Simulation summary

Q: What does LDA give for Cu₃CsSe₂ (space group P-3m1)?
A: The mh* (harmonic average over directions) is 0.560 m₀.

Task: estimate the r2SCAN result for Ni₄Sr₃BaSi₄ (space group I4mm) (pressure: 2 GPa).
Answer: lattice parameter a 5.642 Å, lattice constant c 17.24 Å, ρ_calc 4.523 g/cm³, mean nearest-neighbor separation 2.577 Å, minimum first-shell distance around Ba 3.297 Å and longest Ba bond length in the first coordination shell 3.995 Å

Task: estimate the r2SCAN+rVV10 result for NaMoGa2F6 (space group Fm-3m).
Answer: atomic volume 14.9 Å³ per atom

Task: estimate the r2SCAN+SOC result for ScPt2Ni (space group P4/mmm).
Answer: net spin moment 0.15 μ_B/atom

Q: What does PBEsol give for Cu2Al2S3Te (space group C2) (+1.5% biaxial strain in the (100) plane)?
A: The strain energy is 2.339 meV/atom and the average in-plane stress (tensile positive) is 1.237 GPa.

Q: What does PBEsol give for ZnGePAs (space group I2₁2₁2₁)?
A: The calculated VBM–CBM gap is 0.77 eV.

Q: What does PBEsol give for ordered Ge₀.₈₇₅Si₀.₁₂₅ (space group Cm)?
A: The lowest zone-center optical phonon frequency (negative if imaginary) is 59.86 1/cm.

Task: estimate the HSE06 result for HfV2WN4 (space group Pmm2).
Answer: calculated VBM–CBM gap 0.00 eV

Task: estimate the PBEsol+D3(BJ)-ATM result for ordered Sr₀.₇₅Ca₀.₂₅Te (space group Cmmm).
Answer: atomic volume 33.4 Å³ per atom

Task: estimate the HSE06 result for ordered CdS₀.₆Te₀.₄ (space group I-4m2).
Answer: calculated min. direct gap 1.366 eV

Task: estimate the LDA result for AlBNSb (space group Pmm2).
Answer: electronic density of states near the Fermi level (within about 0.2 eV) 0.268 states/eV per atom and average band velocity magnitude at EF 6.837 10⁵ m/s

Task: estimate the r2SCAN result for CsBaCl3 (space group P4/mbm).
Answer: atomic volume 40.2 Å³ per atom

Task: estimate the HSEsol result for Y2Ag4GaSi3 (space group Amm2).
Answer: electronic density of states near the Fermi level (within about 0.4 eV) 0.221 states/eV per atom and E_mix (ref. YAg₂Si₂ and YAg₂Ga₂, both I4/mmm) -9.685 meV/atom

Task: estimate the PBEsol result for Zn₃Ni₂Co (space group P4/mmm) (remark: without LO-TO splitting).
Answer: highest-frequency Γ mode without LO–TO splitting 264 1/cm

Q: What does PBEsol give for CuCs₅SbAs (space group R3m)?
A: The isotropic aggregate VP is 2.164 km/s, the vt (polycrystal) is 1.050 km/s and the elastic Debye temperature θD is 103.0 K.

Task: estimate the HISS+SOC result for ordered GaAs₀.₂Sb₀.₈ (space group I-4m2) (keeping the In₅AsSb₄ lattice).
Answer: calculated VBM–CBM gap 0.00 eV
In experiments on unstrained GaAs0.2Sb0.8 (alloy, F-43m), the band gap is 0.68 eV (polycrystal, 300 K, optical).